DFT results

Calculations on an O atom (bonded to 3 In and 1 Ga; 1.94 Å from the defect) at interstitial H (charge -1; as a hydroxyl; nearest metals Ga at 2.3 Å, Ga at 2.4 Å, Ga at 2.5 Å, In at 2.5 Å and In at 2.8 Å) in a-In–Ga–Zn–O with cation ratio In:Ga:Zn = 2:3:1 with r2SCAN (remark: not checked against measurements; a learned potential made the glass; it may ionize in a larger cell; metals trap two of the electrons, and in HSE06 such forms are almost never as stable as charge +1; without the cell's charged background, about 0.2 eV higher per unit of positive charge; with the core hole its sign may differ) yield an initial-state O 1s core-level binding energy shift relative to the O average in the defect-free film of 0.04 eV and an initial-state O 1s core-level shift (CLS) from the same atom's binding energy in the pristine structure of -0.29 eV.

With r2SCAN, we obtain for an O atom (of a hydroxyl; neighbours Zn at 1.94 Å (which has 4 O), Zn at 2.12 Å (4 O), In at 2.32 Å (5 O); H at 0.995 Å; 0.99 Å from the defect) at interstitial H (charge -1; as a hydroxyl; nearest metals Zn at 2.3 Å, Zn at 2.4 Å, Ga at 3.0 Å, In at 3.0 Å and Zn at 3.0 Å) in low-density a-InGaZnO4 model with ρ = 5.53 g·cm⁻³ (remark: not checked against measurements; a learned potential made the glass; metals trap two of the electrons, and in HSE06 such forms are almost never as stable as charge +1; includes a lasting rearrangement of the glass; without the cell's charged background, about 0.2 eV higher per unit of positive charge; with the core hole its sign may differ) an initial-state O 1s core-level binding energy shift relative to the O average in the defect-free film of 0.26 eV and an initial-state O 1s core-level shift (CLS) from the same atom's binding energy in the pristine structure of 0.97 eV.

Calculations on an O atom (bonded to 2 In and 2 Zn; 3.04 Å from the defect) at an O vacancy holding one H (charge +1; as H on metal; the missing O was bonded to 3 In and 1 Zn; nearest metals In at 2.1 Å, In at 2.3 Å, Zn at 2.4 Å, In at 2.7 Å and Zn at 3.1 Å) in a-In–Ga–Zn–O with cation ratio In:Ga:Zn = 4:2:3 with r2SCAN (remark: not checked against measurements; a learned potential made the glass; without the cell's charged background, about 0.2 eV higher per unit of positive charge; with the core hole its sign may differ) yield an initial-state O 1s core-level binding energy shift relative to the O average in the defect-free film of -0.35 eV and an initial-state O 1s core-level shift (CLS) from the same atom's binding energy in the pristine structure of 0.18 eV.

With r2SCAN, we obtain for an O atom (bonded to 1 In and 2 Ga; 1.57 Å from the defect) at interstitial H (charge +1; as a hydroxyl; nearest metals Ga at 2.5 Å, Ga at 2.5 Å, In at 2.6 Å, Ga at 2.9 Å and Ga at 3.3 Å) in a-In–Ga–Zn–O with cation ratio In:Ga:Zn = 1:2:1 (remark: not checked against measurements; a learned potential made the glass; without the cell's charged background, about 0.2 eV higher per unit of positive charge; with the core hole its sign may differ) an initial-state O 1s core-level binding energy shift relative to the O average in the defect-free film of -0.01 eV and an initial-state O 1s core-level shift (CLS) from the same atom's binding energy in the pristine structure of 0.08 eV.

Calculations on an O atom (bonded to 3 Ga; 2.90 Å from the defect) at interstitial H (charge -1; as H on metal; nearest metals Ga at 1.7 Å, Ga at 1.8 Å, Ga at 2.3 Å, Ga at 2.8 Å and In at 3.3 Å) in amorphous In-Ga-O with In:Ga = 1:5 with r2SCAN (remark: not checked against measurements; a learned potential made the glass; usually not the lowest form at this charge; without the cell's charged background, about 0.2 eV higher per unit of positive charge; with the core hole its sign may differ) yield an initial-state O 1s core-level binding energy shift relative to the O average in the defect-free film of -0.06 eV and an initial-state O 1s core-level shift (CLS) from the same atom's binding energy in the pristine structure of -0.16 eV.

With r2SCAN, we obtain for an O atom (bonded to 1 In, 1 Ga and 2 Zn; 3.15 Å from the defect) at interstitial H (charge +1; as a hydroxyl; nearest metals Zn at 2.4 Å, Zn at 2.5 Å, Zn at 2.6 Å, Zn at 2.8 Å and Zn at 2.9 Å) in a-In–Ga–Zn–O with cation ratio In:Ga:Zn = 1:3:6 (remark: not checked against measurements; a learned potential made the glass; includes a lasting rearrangement of the glass; without the cell's charged background, about 0.2 eV higher per unit of positive charge; with the core hole its sign may differ) an initial-state O 1s core-level binding energy shift relative to the O average in the defect-free film of 0.05 eV and an initial-state O 1s core-level shift (CLS) from the same atom's binding energy in the pristine structure of -0.06 eV.

Calculations on an O atom (of a hydroxyl; neighbours Zn at 1.98 Å (which has 4 O), Zn at 2.00 Å (4 O), Zn at 2.13 Å (4 O); H at 0.968 Å; 0.97 Å from the defect) at interstitial H (charge +1; as a hydroxyl; nearest metals Zn at 2.5 Å, Zn at 2.5 Å, Zn at 2.6 Å, Zn at 2.7 Å and Zn at 2.8 Å) in amorphous In-Zn-O with In:Zn = 1:5 with r2SCAN (remark: not checked against measurements; a learned potential made the glass; includes a lasting rearrangement of the glass; without the cell's charged background, about 0.2 eV higher per unit of positive charge; with the core hole its sign may differ) yield an initial-state O 1s core-level binding energy shift relative to the O average in the defect-free film of 1.57 eV and an initial-state O 1s core-level shift (CLS) from the same atom's binding energy in the pristine structure of 1.19 eV.

Calculations on an O atom (neighbours Ga at 1.84 Å (which has 4 O), Ga at 1.88 Å (4 O), Ga at 1.90 Å (5 O); 2.46 Å from the defect) at interstitial H (charge -1; as H on metal; nearest metals Ga at 1.6 Å, Ga at 2.1 Å, Ga at 3.0 Å, Ga at 3.1 Å and Zn at 3.3 Å) in amorphous Ga-Zn-O with Ga:Zn = 5:1 with r2SCAN (remark: not checked against measurements; a learned potential made the glass; usually not the lowest form at this charge; includes a lasting rearrangement of the glass; without the cell's charged background, about 0.2 eV higher per unit of positive charge; with the core hole its sign may differ) yield an initial-state O 1s core-level binding energy shift relative to the O average in the defect-free film of -0.22 eV and an initial-state O 1s core-level shift (CLS) from the same atom's binding energy in the pristine structure of -0.79 eV.

With r2SCAN, we obtain for an O atom (bonded to 2 Ga and 1 Zn; 2.91 Å from the defect) at an O vacancy holding one H (charge +1; as H on metal; the missing O was bonded to 2 Ga and 1 Zn; nearest metals Zn at 1.9 Å, Ga at 1.9 Å, Ga at 1.9 Å, Ga at 3.2 Å and Ga at 3.4 Å) in amorphous In-Ga-Zn oxide (In:Ga:Zn = 1:1:4) (remark: not checked against measurements; a learned potential made the glass; without the cell's charged background, about 0.2 eV higher per unit of positive charge; with the core hole its sign may differ) an initial-state O 1s core-level binding energy shift relative to the O average in the defect-free film of 0.27 eV and an initial-state O 1s core-level shift (CLS) from the same atom's binding energy in the pristine structure of 0.32 eV.

With r2SCAN, we obtain for an O atom (bonded to 3 Ga; 2.68 Å from the defect) at an O vacancy holding one H (charge +1; as H on metal; the missing O was bonded to 3 Ga; nearest metals Ga at 1.8 Å, Ga at 2.0 Å, Ga at 2.3 Å, Zn at 3.2 Å and Ga at 3.3 Å) in amorphous Ga-Zn-O with Ga:Zn = 2:1 (remark: not checked against measurements; a learned potential made the glass; without the cell's charged background, about 0.2 eV higher per unit of positive charge; with the core hole its sign may differ) an initial-state O 1s core-level binding energy shift relative to the O average in the defect-free film of 0.35 eV and an initial-state O 1s core-level shift (CLS) from the same atom's binding energy in the pristine structure of 0.08 eV.

With r2SCAN, we obtain for an O atom (bonded to 2 In and 2 Zn; 3.36 Å from the defect) at an O vacancy holding one H (charge -1; as H on metal; the missing O was bonded to 2 In and 2 Zn; nearest metals Zn at 2.0 Å, Zn at 2.1 Å, In at 2.1 Å, In at 2.3 Å and In at 3.7 Å) in amorphous In-Ga-Zn oxide (In:Ga:Zn = 5:1:6) (remark: not checked against measurements; a learned potential made the glass; metals trap two of the electrons, and in HSE06 such forms are almost never as stable as charge +1; includes a lasting rearrangement of the glass; without the cell's charged background, about 0.2 eV higher per unit of positive charge; with the core hole its sign may differ) an initial-state O 1s core-level binding energy shift relative to the O average in the defect-free film of 0.22 eV and an initial-state O 1s core-level shift (CLS) from the same atom's binding energy in the pristine structure of 0.08 eV.

Calculations on an O atom (bonded to 1 Ga and 2 Zn; 2.64 Å from the defect) at an O vacancy holding one H (charge -1; as H on metal; the missing O was bonded to 2 In and 2 Zn; nearest metals In at 1.7 Å, Zn at 1.9 Å, Zn at 2.0 Å, Zn at 2.6 Å and Zn at 3.3 Å) in a-In–Ga–Zn–O with cation ratio In:Ga:Zn = 1:1:2 with r2SCAN (remark: not checked against measurements; a learned potential made the glass; it may ionize in a larger cell; metals trap two of the electrons, and in HSE06 such forms are almost never as stable as charge +1; includes a lasting rearrangement of the glass; without the cell's charged background, about 0.2 eV higher per unit of positive charge; with the core hole its sign may differ) yield an initial-state O 1s core-level binding energy shift relative to the O average in the defect-free film of -0.32 eV and an initial-state O 1s core-level shift (CLS) from the same atom's binding energy in the pristine structure of -0.29 eV.

Calculations on an O atom (bonded to 3 Ga; to 3 Ga and 1 Zn without the defect; 2.51 Å from the defect) at interstitial H (charge -1; as H on metal; nearest metals Zn at 1.6 Å, Ga at 1.8 Å, Zn at 2.8 Å, Zn at 2.9 Å and Ga at 2.9 Å) in a-In–Ga–Zn–O with cation ratio In:Ga:Zn = 1:3:2 with r2SCAN (remark: not checked against measurements; a learned potential made the glass; usually not the lowest form at this charge; without the cell's charged background, about 0.2 eV higher per unit of positive charge; with the core hole its sign may differ) yield an initial-state O 1s core-level binding energy shift relative to the O average in the defect-free film of 0.20 eV and an initial-state O 1s core-level shift (CLS) from the same atom's binding energy in the pristine structure of -0.64 eV.

With r2SCAN, we obtain for an O atom (neighbours Zn at 1.93 Å (which has 4 O), Zn at 1.94 Å (4 O), Zn at 1.96 Å (4 O), Zn at 2.06 Å (5 O); 3.55 Å from the defect) at an O vacancy (charge 0; the missing O was bonded to 4 Zn; nearest metals Zn at 1.5 Å, Zn at 1.6 Å, Zn at 2.3 Å, Zn at 2.4 Å and Zn at 3.6 Å) in amorphous Ga-Zn-O with Ga:Zn = 1:5 (remark: not checked against measurements; a learned potential made the glass; with the core hole its sign may differ) an initial-state O 1s core-level binding energy shift relative to the O average in the defect-free film of -0.46 eV and an initial-state O 1s core-level shift (CLS) from the same atom's binding energy in the pristine structure of -0.46 eV.

With r2SCAN, we obtain for an O atom (bonded to 4 In; 2.93 Å from the defect) at an O vacancy holding one H (charge -1; as H on metal; the missing O was bonded to 3 In and 1 Ga; nearest metals Ga at 1.7 Å, In at 2.4 Å, In at 2.6 Å, In at 2.9 Å and In at 3.4 Å) in amorphous In-Ga-Zn oxide (In:Ga:Zn = 3:1:1) (remark: not checked against measurements; a learned potential made the glass; it may ionize in a larger cell; metals trap two of the electrons, and in HSE06 such forms are almost never as stable as charge +1; includes a lasting rearrangement of the glass; without the cell's charged background, about 0.2 eV higher per unit of positive charge; with the core hole its sign may differ) an initial-state O 1s core-level binding energy shift relative to the O average in the defect-free film of 0.45 eV and an initial-state O 1s core-level shift (CLS) from the same atom's binding energy in the pristine structure of 0.06 eV.

With r2SCAN, we obtain for an O atom (bonded to 3 In and 1 Zn; 2.71 Å from the defect) at interstitial H (charge -1; as H on metal; nearest metals Zn at 1.6 Å, Zn at 1.7 Å, In at 2.7 Å, Zn at 2.7 Å and In at 2.8 Å) in amorphous In-Zn-O with In:Zn = 1:3 (remark: not checked against measurements; a learned potential made the glass; usually not the lowest form at this charge; without the cell's charged background, about 0.2 eV higher per unit of positive charge; with the core hole its sign may differ) an initial-state O 1s core-level binding energy shift relative to the O average in the defect-free film of 0.13 eV and an initial-state O 1s core-level shift (CLS) from the same atom's binding energy in the pristine structure of 0.11 eV.